Calculated properties

Within r2SCAN+D3(BJ), GeH3BCl5NSi in P21/m (P = 1 GPa) is found to have a hole mass (harmonic mean over directions) of 2.264 m_e.
ordered AlTe0.5Se0.5 in P63mc was studied in DFT (LDA), where its hole mass (harmonic mean over directions) equals 0.306 m_e.
Sc3Ga2Al3N8 in Cmm2 was studied in DFT-PBEsol (remark: doubtful), where its hole mass (harmonic mean over directions) equals 1.949 m_e.
CSe2 in Cmce (P = 4 GPa) was studied in r2SCAN+rVV10 (remark: doubtful), where its hole mass (harmonic mean over directions) equals 0.395 m_e.
Ca5B3O9F in Cm (+4.5% shear strain between [100] and [010]) was studied in vdW-DF (remark: doubtful), where its hole mass (harmonic mean over directions) equals 3.362 m_e.
Mg2InSbO6 in R3 was studied in optPBE-vdW (remark: doubtful), where its hole mass (harmonic mean over directions) equals 3.461 m_e.
NaC9H7O7 in P-1 (ε_[001] = -1.5%, uniaxial) was studied in DFT (LDA) (remark: doubtful), where its hole mass (harmonic mean over directions) equals 2.796 m_e.
cubic perovskite SrSiO3 was studied in DFT (LDA), where its hole mass (harmonic mean over directions) equals 0.854 m_e.
KLiCrO4 in I-4 (under biaxial strain of +1% in the (001) plane) was studied in DFT-HSE06 (remark: doubtful), where its hole mass (harmonic mean over directions) equals 5.889 m_e.
LaRhH6 in R-3m was studied in optB86b-vdW, where its hole mass (harmonic mean over directions) equals 0.427 m_e.
Within AM05, La2Si2O7 in P21 (remark: doubtful) is found to have a hole mass (harmonic mean over directions) of 2.788 m_e.
Zr4Fe2Pt2SbAs3 in C2 (under biaxial strain of -3% in the (100) plane) was studied in DFT-r2SCAN, where its hole mass (harmonic mean over directions) equals 1.432 m_e, its energy relative to the unstrained cell equals 28.93 meV/atom and its mean in-plane stress, positive in tension equals -8.532 GPa.